Computed values

Task: estimate the r2SCAN+rVV10 result for a free-standing (011) film of 8 cation layers cut from monoclinic (P21/c) Hf0.5Zr0.5O2 (Hf and Zr in alternate planes, with 1 × (O added as a peroxide) on each face per 38 Å² cell) (remark: not checked against measurements).
Answer: average Bader charge per cation in cation layer 7 from the higher-E_vac surface 2.65 e and average Bader charge per cation in cation layer 8 from the higher-E_vac surface 2.60 e